- bare NiSi(010), in the setting Pnma, whose b is the shortest axis, I atom (bonded to Si, and to 2 Ni of the surface) of intact adsorbed SiI4, coverage 0.89 per nm²: r²SCAN+rVV10 (remark: the thin slab distorts; the surface is metastable, as it has a lower form; partly dissociated, with a bond stretched by over 18%; at best metastable, as a reacted form is lower) bond length I-Si 2.88 Å, shortest bond length I-Ni (to the surface) 2.60 Å, longest bond length I-Ni (to the surface) 2.73 Å, height above the adsorbate-free surface's top heavy atom 2.4 Å